Calculated properties

Compound & Symmetry & Method & Optical dielectric constant (real part, 633 nm) & Imaginary part of the relative permittivity at 633 nm \\
\hline
tetragonal CrMn2FeN & P4/mmm, #123 & r²SCAN & 6.0 & 17 \\
BaIn2Sn2 & I4/mmm & r²SCAN & 1.7 & 23 \\
monoclinic Sc3HfZr & C2/m, #12 & r²SCAN & -0.89 & 21 \\
rhombohedral SrZrSb2 & R3m, #160 & r2SCAN+rVV10 & 5.2 & 7.2 \\